{"compound": "GeP", "system": "2D form, parallel-stacked bilayer, P on top of P", "method": "HLE17", "electron affinity [eV]": 5.5}